Simulation summary

orthorhombic Ti2NbN3 (space group Immm) by BLYP -> theoretical energy gap 0.00 eV